Computed values

Bi3YO6 (P2/c, monoclinic) | r2SCAN+U | density ρ 7.81 g/cm³ | energy relative to competing phases 27 meV atom⁻¹
Sc2AgGa (Fm-3m) | r2SCAN | density ρ 5.72 g/cm³ | energy relative to competing phases 17 meV atom⁻¹ | cohesive energy 3.94 eV per atom | DOS at the Fermi level 0.55 per eV per atom